formula & system & theory & remark & EFS − E(DB⁰) − E(H2O, gas) [eV] \\
\hline
dangling bond on a germanium atom with two Ge and one O nearest neighbors, in the vicinity of the HfO2/Ge(001) interface & 0.4 Å into the Ge from interface 2, the lower (001) face of Ge against HfO2, total charge 0, reaction: Ge• + H2O → Ge-OH + H & HSE06 hybrid DFT & one path at one site in one model; the released atom ends up bonded, not free; may include a change elsewhere in the stack; not checked against measurements & 0.58 \\
gallium dangling bond back-bonded to three nitrogen atoms near the interface of SiO2 on polar Al0.25Ga0.75N faces & 0.6 Å into the Al0.25Ga0.75N from interface 1, the metal face, (0001), of Al0.25Ga0.75N against SiO2, total charge 0, reaction: Ga• + H2O → Ga-OH + H & r2SCAN+rVV10 & one path at one site in one model; the released atom ends up bonded, not free; the products have a lower arrangement; not checked against measurements & -0.89 \\
Si dangling bond (three O back bonds) near the SiO2/Si(001) interface (model 3) & 3.6 Å into the amorphous SiO2 from interface 2, total charge 0, reaction: Si• + H2O → Si-OH + H & r2SCAN+rVV10 & one path at one site in one model; the bonds that change differ from those named; the products have a lower arrangement; not checked against measurements & -0.89 \\